Sc3CuZn2N in P4/nmm
functional: r2SCAN
volume: 15.4 Å³/atom